| Compound | Symmetry | Functional | Maximum atomic magnetic moment μ_max [Bohr magnetons] | Magnetization [T] | Absolute DOS spin polarization at EF [%] | Magnetic energy difference ΔE = E_other − EFM (lowest-energy other order) [meV per magnetic atom] |
|---|---|---|---|---|---|---|
| Hf2ReCo3 | P63/mmc | r2SCAN | 1.39 | 0.00 | 0.00 | -27 |